First-principles data

[r²SCAN+U] MnNaRb₂O₄(100) slab (P2₁/m), outermost layer Na, subsurface 2 O: m_loc of the uppermost Mn sites = 1.54 μ_B
[DFT-r2SCAN] AlGd₂Ge₂(20-1) slab (C2/c), outermost layer Gd, subsurface Ge: m_loc of the uppermost Gd sites = 7.19 μ_B
[r²SCAN+U] Ca2CrNbO6 (P21/c), (10-1) surface, ending in 2 O over O: m_loc of the uppermost Cr sites = 2.22 μ_B
[r²SCAN+U] monoclinic MnNiLa₂O₆(10-1) slab, outermost layer O, subsurface O and O: m_loc of the uppermost Mn sites = 2.62 μ_B, m_loc of the uppermost Ni sites = 1.62 μ_B
[DFT-r2SCAN] Ru₂Ca₄O₉(100) slab (P2₁/c), outermost layer a half layer of Ca, subsurface O and Ca: m_loc of the uppermost Ru sites = 1.37 μ_B
[DFT-r2SCAN] IrYCa₂O₆(010) slab (P2₁/c), outermost layer O, subsurface O: m_loc of the uppermost Ir sites = 0.88 μ_B
[r²SCAN+U] orthorhombic GaFeO₃(100) slab (Pna2₁), outermost layer O (out of 3 O), subsurface 2 O (out of 3 O) and Fe₂Ga₂O₃: m_loc of the uppermost Fe sites = 3.20 μ_B
[DFT-r2SCAN] MnW₂B₂(100) slab (P4/mbm), outermost layer a half layer of Mn, subsurface B: m_loc of the uppermost Mn sites = 3.94 μ_B